Simulation summary

Compound; System; Method; Remark; Result
reaction SF5Br(g) → SF4Br(g) + F(g); -; CCSD(T)//ωB97X-D3(BJ); "not checked against measurements; a species has a lower, rearranged form"; bond dissociation energy at 0 K 4.39 eV
added chlorine atom in amorphous Ti37Al27C36; in one cell, at the highest saddle of the easiest endless path, with nearby atoms Al 2.22, Al 2.26, Ti 2.35, Al 2.54 Å away, without zero-point energy; RPBE on rescaled r²SCAN geometries; "not checked against measurements; the glass itself settled at a site, which makes this unsure; a most stable site has a host atom moved to another place, and a lower one may have been missed; for H in metallic glasses such barriers are mostly above the measured ones; a learned potential made the glass"; Ea for diffusion 2.92 eV
gas-phase ion-pair formation e⁻ + HfF(NMe2)3 → HfF(NMe2)2⁻ + NMe2⁺ (rearranged) + e⁻; -; ωB97M-V//ωB97X-D3(BJ); not checked against measurements; thermochemical onset at 0 K 9.51 eV
wurtzite AlN; complex of an oxygen-on-nitrogen substitution and a germanium-on-aluminum substitution, charge +1, spin 1/2, about Cs symmetry, nucleus: Al with 1 O at 1.84 Å and 3 N at 1.86 to 1.89 Å, 3.3 Å from the atom with the most spin; r²SCAN on HSE06 geometries; this charge is never the stable one; "²⁷Al nuclear quadrupole coupling constant (NQCC) 10.1 MHz; N↑ − N↓ in the atom's Voronoi cell 0.001 electrons"